First-principles data

formula & case & method & remark & binding energy (positive if bound) relative to 4 free H atoms (charge 0 before and after) [eV] & binding energy (positive if bound) relative to 4 free H atoms (Fermi level at mid-gap of Si0.75Ge0.25) [eV] \\
\hline
Si vacancy with added 4 H near the interface of pseudomorphic Si0.75Ge0.25 on Si(001) & 3.4 Å from interface 1 on the Si0.75Ge0.25 side & HISS & one site in one model; a nearby site is lower; a lower state of another sort isn't counted; not checked against measurements & 12.65 & 12.65 \\